DFT results

formula & symmetry & system & theory & remark & substitution energy [eV] \\
\hline
HfZr$_3$N$_4$ & P4/mmm & F replacing N (next to 6 Zr), 1 of 16 replaced & GAM & doubtful: it includes the strain energy of another functional's geometry & -0.44 \\
TiW2NbO8 & Pmm2 & Ta substituting for W (site 2 of 2), 1 in 4 & DFT (PBEsol) & - & -2.77 \\
U$_2$Ru$_2$Sn & P4/mbm & Bi replacing Sn, 1 of 6 replaced & OFR2 & doubtful: it includes the strain energy of another functional's geometry & 0.55 \\
LaCrOSe2 & C2/m & Co substituting for Cr (12-fold site), 1 in 6 & DFT (PBEsol) & - & 1.67 \\
La3Au3Sb4 & I-43d & P substituting for Sb, 1 in 16 & HSE06 hybrid DFT & - & 0.65 \\
Rb$_2$CuAuCl$_2$Br$_4$ & I4/mmm & Se replacing Br, 1 of 12 replaced & HSE06 hybrid DFT & - & 1.70 \\
ZrS$_2$I$_2$ & - & Cl replacing I in a sheet, 1 of 12 replaced & r²SCAN+D3(BJ) & doubtful: it includes the strain energy of another functional's geometry & -0.94 \\
BaPd$_2$Al$_3$ & P6/mmm & Cu replacing Pd, 1 of 12 replaced & SCAN+rVV10 & doubtful: it includes the strain energy of another functional's geometry & 1.24 \\
Cr3Si-type Mo$_3$Pt & - & As replacing Pt, 1 of 8 replaced & DFT-LDA & doubtful: it includes the strain energy of another functional's geometry & -0.05 \\
SrMg$_2$CrN$_4$ & Pmn2$_1$ & P replacing N (site 1 of 3), 1 of 16 replaced & r²SCAN+rVV10 & - & 1.22 \\
GaAl5 & P-3m1 & Ge substituting for Ga, 1 in 4 & MACE-MPA-0 (machine-learned potential) & - & 0.30 \\
RuIrCo & I4mm & Au substituting for Ru, 1 in 9 & DFT (PBEsol) & - & 0.76 \\
ScIn$_3$GaN$_5$ & R3m & Al replacing In (site 1 of 3), 1 of 9 replaced & HSE06 hybrid DFT & doubtful: it includes the strain energy of another functional's geometry & -3.02 \\
Pd$_2$MnTe$_4$ & I4$_1$/amd & Sb replacing Te, 1 of 16 replaced & DFT (PBEsol) & - & 0.23 \\
Ca$_2$AgGa$_3$Ge$_4$ & C222 & Sn replacing Ga (4-fold site), 1 of 9 replaced & DFT (PBEsol) & - & 0.34 \\
Ta$_3$MoAs$_4$P$_4$ & Cm & W replacing Ta (next to 5 As, 3 P and 3 Ta), 1 of 9 replaced & r²SCAN+SOC & doubtful: it includes the strain energy of another functional's geometry & 1.35 \\